Q: What does HSE06 give for perovskite-type NbO₃Rb [Amm2]?
A: The lattice parameter of the cubic structure calculated with HSE06 is 4.023 angstrom, the lowest polar-mode frequency ω calculated with HSE06 is -304 cm⁻¹, negative if imaginary, the HSE06 depth of the deepest polar energy well is 170 meV per formula unit, the Ps at the well minimum (HSE06) is 79.3 μC cm⁻² and the dynamical charge of the polar mode calculated with the HSE06 hybrid functional is 11.97 e.